Compound  Symmetry  System  Theory  Remark  Result
hexagonal InSc3  #194  -  LDA  doubtful  electronic density of states near the Fermi level (within about 0.4 eV) 1.425 states/eV per atom
BaYCu2O5  P4/mmm  Co substituting for Cu, 1 in 8  PBEsol  -  electronic density of states near the Fermi level (within about 0.4 eV) 0.451 states/eV per atom; maximum spin magnetic moment on a single atom 1.194 μB
MoN3W2  #155  Va_W^{0}, calculated in a cell of 24 atoms  revTPSS  -  electronic density of states near the Fermi level (within about 0.4 eV) 0.443 states/eV per atom
ordered Ta1.5Nb1.5VN4  #156  -  PBEsol  -  electronic density of states near the Fermi level (within about 0.4 eV) 0.135 states/eV per atom
CoPt2CuAl8  Cmmm  -  AM05  -  electronic density of states near the Fermi level (within about 0.4 eV) 0.451 states/eV per atom
C2SiV  #156  Si_C^{0} (next to 4 V), calculated in a cell of 32 atoms  PBEsol  doubtful: the average over energy may be far from the value at the Fermi level itself, and can even change the other way  electronic density of states near the Fermi level (within about 0.4 eV) 0.440 states/eV per atom
ordered CuIn0.5Al1.5  #42  Cu_Al^{0} (15-fold site), calculated in a cell of 36 atoms  PBE  -  electronic density of states near the Fermi level (within about 0.4 eV) 0.350 states/eV per atom
Ga3Hf5  #193  Va_Hf^{0} (15-fold site), calculated in a cell of 32 atoms  PBE  doubtful: the average over energy may be far from the value at the Fermi level itself, and can even change the other way  electronic density of states near the Fermi level (within about 0.4 eV) 0.754 states/eV per atom
C54-titanium disilicide  -  Nb_Ti, doped with 12.5% niobium  revTPSS  -  electronic density of states near the Fermi level (within about 0.4 eV) 0.315 states/eV per atom
Si4TaTi  #5  -  r2SCAN  -  electronic density of states near the Fermi level (within about 0.4 eV) 0.389 states/eV per atom
PdZnAl4  I422  Ga substituting for Zn, 1 in 4  LDA  -  electronic density of states near the Fermi level (within about 0.4 eV) 0.331 states/eV per atom
FeB-type TiSi  Pnma  Ge substituting for Si, 25% Ge  PBEsol  -  electronic density of states near the Fermi level (within about 0.4 eV) 0.430 states/eV per atom
Au5Sb  R32  neutral Sb-on-Au antisite (next to 9 Au and 3 Sb), 24-atom cell  PBE  doubtful  electronic density of states near the Fermi level (within about 0.4 eV) 0.307 states/eV per atom
As2CCa2Y2  #187  Se_As, doped with 12.5% selenium  PBEsol  doubtful  electronic density of states near the Fermi level (within about 0.4 eV) 0.255 states/eV per atom
GePt2  #157  -  PBE  -  electronic density of states near the Fermi level (within about 0.4 eV) 0.225 states/eV per atom
InW  #221  -  LDA  -  electronic density of states near the Fermi level (within about 0.4 eV) 0.850 states/eV per atom; directionally averaged bare plasma frequency 6.677 eV; direction-averaged ρλ 7.262 10⁻¹⁶ Ω m²; ΔH_mix from the Im-3m end members W and In 863.5 meV/atom
AlBiCa4  #99  Sr_Ca (5-fold site), substitution level 1/16  PBE  doubtful  electronic density of states near the Fermi level (within about 0.4 eV) 0.679 states/eV per atom
PdPtSTe  Pmm2  Sb substituting for Te, 25% Sb  AM05  -  electronic density of states near the Fermi level (within about 0.4 eV) 0.349 states/eV per atom
ordered Si1.5Ge0.5C  #119  -  r2SCAN  -  electronic density of states near the Fermi level (within about 0.4 eV) 0.183 states/eV per atom
CGe2Si3  #8  As_Ge (site 4 of 4), doped with 25% arsenic  r2SCAN+SOC  -  electronic density of states near the Fermi level (within about 0.4 eV) 0.171 states/eV per atom
lithium  #164  Ag_Li, substitution level 1/72  r2SCAN  -  electronic density of states near the Fermi level (within about 0.4 eV) 0.424 states/eV per atom
MgAg2Cd  Fm-3m  -  r2SCAN  -  electronic density of states near the Fermi level (within about 0.4 eV) 0.269 states/eV per atom
AlRhTh  #157  -  optB88-vdW  -  electronic density of states near the Fermi level (within about 0.4 eV) 0.669 states/eV per atom
ordered TiGe0.5Si1.5  #13  Nb_Ti (14-fold site), doped with 8.33% niobium  r2SCAN  -  electronic density of states near the Fermi level (within about 0.4 eV) 0.318 states/eV per atom
Ag4MgPb3Pt4  #25  -  PBE  -  electronic density of states near the Fermi level (within about 0.4 eV) 0.475 states/eV per atom
In3MgPt2  #160  -  PBEsol  -  electronic density of states near the Fermi level (within about 0.4 eV) 0.380 states/eV per atom
NaLiBa2Ca4N2  Amm2  -  PBE+D3(BJ)  -  electronic density of states near the Fermi level (within about 0.4 eV) 0.675 states/eV per atom
ordered Hf0.125Zr0.875N  #139  Sn_Zr (site 3 of 3), doped with 7.14% tin  PBE  -  electronic density of states near the Fermi level (within about 0.4 eV) 0.345 states/eV per atom
NbMo2CN2  P-6m2  neutral Nb vacancy, 24-atom cell  PBEsol  -  electronic density of states near the Fermi level (within about 0.4 eV) 0.304 states/eV per atom
As2Sb2Zn4Zr  #123  Bi_Zr, substitution level 1/4  PBE  -  electronic density of states near the Fermi level (within about 0.4 eV) 0.249 states/eV per atom
ordered Sn0.125Ge0.875  #160  Bi_Sn, substitution level 1/4  PBE  doubtful  electronic density of states near the Fermi level (within about 0.4 eV) 0.125 states/eV per atom
alpha-SnO  P4/nmm  -  PBE+D3(BJ)  -  electronic density of states near the Fermi level (within about 0.4 eV) 0.042 states/eV per atom